Simulation summary

barium strontium nickel oxide BaSr₂NiO₄ in C2/c | PBEsol+SOC | net moment 0.25 μB/atom
Cs-Rb-Au compound Cs₃RbAu₄ in Pm3̄m | PET-MAD-S 1.6 (machine-learned potential) | volume 45.1 Å³/atom
Mg₂Ga₂S₂Se₃ in P3̄m1 | r²SCAN+D3(BJ) | hole mass (harmonic mean over directions) 0.567 m_e
strontium copper oxide Sr₂CuO₃ in Immm, (001)-plane biaxial strain: +1.2% | SevenNet-0 (machine-learned potential) | lowest optical phonon at the zone centre (negative if imaginary) 105.8 cm⁻¹
GaBP₂ in P4̄m2, -1% [001] uniaxial strain | optPBE-vdW | volume 16.0 Å³/atom
Rb-Sr-In compound Rb₂SrIn in P4/mmm | HSE06 | lowest optical phonon at the zone centre (negative if imaginary) 27.12 cm⁻¹
SiN2 in Pa-3, +0.5% uniaxial strain along [110] | GFN1-xTB (tight binding) | volume 7.7 Å³/atom
Ni-Ag-Zn compound NiAg₂Zn₃ in P4/mmm | PBEsol | volume 13.9 Å³/atom
Be4SO3 in Cm | PBEsol | calculated band gap 2.50 eV
MgMnNi₄Au₂N₂ in I4/mmm, (100)-plane biaxial strain: -1% | HSE06 (remark: not the ground state) | net moment 0.56 μB/atom
indium aluminum arsenide In₃Al₂As₅ in R3m, P = 1 GPa | r2SCAN | volume 25.8 Å³/atom
strontium palladium fluoride SrPdF₆ in Fm3̄m | LDA (remark: without LO-TO splitting) | top optical phonon 644 cm-1
Mg-Y-Au-Ga compound MgYAuGa in F4̄3m | PBEsol | volume 19.9 Å³/atom
Hf-Ir-Ag compound HfIrAg₂ in P4/mmm | HSE06 | calculated band gap 0.00 eV
PbTiF6 in Fm-3m, -1.5% uniaxial strain along [001] | MACE-MPA-0+D3(BJ) (machine-learned potential) | volume 20.6 Å³/atom
Rh-Cu-In-Sn compound Rh₃Cu₆In₂Sn in C2/m | PBEsol | bulk modulus 168 GPa